Task: estimate the r2SCAN meta-GGA result for MnAg2Zn4 in Cmmm.
Answer: magnetic moment 0.55 Bohr magnetons per atom

Task: estimate the r²SCAN+rVV10 result for TiV2Se4S2 in P3m1.
Answer: calculated electronic band gap 0.00 eV

Q: What does r2SCAN meta-GGA give for Sc₃GeSe₂ in #71?
A: The real dielectric function ε1(633 nm) is 7.3 and the ε2 at 633 nm is 11.

Task: estimate the r²SCAN+U result for KV2(PO4)3 in Cc.
Answer: hole effective mass at 2 degrees from the crystallographic a direction 8.2 m₀, valence-band hole effective mass at an angle of 2° to the reciprocal axis c* 27 m₀ and hole effective mass along [010] 34 m₀